- Si₈Ge₇S (No. 8), close pair: GFN1-xTB (tight binding) calculated gap between filled and empty levels 0.000 eV
- Ga₄TeSeS₂ (No. 156), tin-on-gallium substitution (site 4 of 4), 1 in 16: vdW-DF-C09 calculated gap between filled and empty levels 0.000 eV
- cuprite (Cu₂O), neutral interstitial oxygen, 24-atom cell: r2SCAN calculated gap between filled and empty levels 0.000 eV
- Ca₄In₄SbAs₃ (No. 160): HSE06 calculated gap between filled and empty levels 0.155 eV
- SnGe₇ (No. 156), antimony-on-tin substitution, 1 in 4: PBEsol calculated gap between filled and empty levels 0.000 eV
- SnSi3 (R3m), under +3% of biaxial strain in the (0001) plane ({111} on the underlying cubic axes): LDA calculated gap between filled and empty levels 0.104 eV
- Cd₈S₇Se (No. 65), bromine-on-sulfur substitution (site 2 of 3), 1 in 14: LDA calculated gap between filled and empty levels 0.000 eV
- GaAl₆BP₈ (No. 111), neutral missing phosphorus atom (next to 1 B), 32-atom cell: PBE calculated gap between filled and empty levels 0.000 eV
- Mg2GeSiO6 (R3), In substituting for Si, 1 in 4: B3LYP calculated gap between filled and empty levels 0.000 eV, net spin moment of the cell 1 μB, largest spin moment on one atom 0.094 μB
- In2GaAs3 (Cm), neutral In-on-Ga antisite, 30-atom cell: PBE+D3(BJ) calculated gap between filled and empty levels 0.028 eV
- HfZr₃O₈ (No. 71), palladium-on-zirconium substitution (site 1 of 2), 1 in 6: HSE06@PBE calculated gap between filled and empty levels 2.596 eV
- SnGe (No. 186), carbon-on-germanium substitution, 1 in 24: r2SCAN calculated gap between filled and empty levels 0.000 eV